First-principles data

According to DFT-HSE06, N migration by the interstitial mechanism in ZrO2 (P21/c) (monoclinic, charge -3) (remark: The forms with the most distant displaced atom had only the larger supercell's lighter search, so a lower path is likelier than usual) has a migration barrier (along [0 0 1]) of 1.21 eV. At the DFT-r2SCAN level, migration of the fluorine interstitial in rhombohedral LAO (charge state +1) (remark: With closed shells: r2SCAN's barrier changed by +0.34 eV from the smaller supercell to the larger, so it may not be converged in the cell's size; only the highest hops were relaxed with spin polarisation) shows a migration barrier (at least along [1 0 0]) of 2.00 eV. At the DFT-r2SCAN level, V_Si-mediated As_Si diffusion in 3C-silicon carbide (charge state +1) (remark: With closed shells: In r2SCAN the search met a form with two or more host atoms on other elements' sites, 2.7 eV under the path's top; only the highest hops were relaxed with spin polarisation; At the saddle of hop 3, ⟨S²⟩ is above 1, so a quintet or higher spin is mixed in too; At the saddle of hop 3 the triplet is lower still, by 0.04 eV, so the defect may change its spin there; At the saddle of hop 2, ⟨S²⟩ is above 1, so a quintet or higher spin is mixed in too; At the saddle of hop 2, a fresh start with opposite moments came out 0.13 eV above the relaxed run, with a largest force of 0.38 eV/Å) shows a migration barrier (at least along [1 0 0]) of 5.64 eV.